α-cristobalite SiO2(101) with 4.9 Q³ silanols/nm², C atom (in C3H7Cl2Si; bonded to 3 H and C) of the adsorbed product of the step O-H* + Si(nPr)Cl3 → O-Si(nPr)Cl2* + HCl, at a coverage of 0.61/nm² by HSE06 ΔSCF on r2SCAN+rVV10 geometries (remark: not checked against measurements; the product may have lower forms) => core-level C 1s binding-energy shift (relative to C bonded to 3 H and C in gaseous Si(nPr)Cl3) -0.64 eV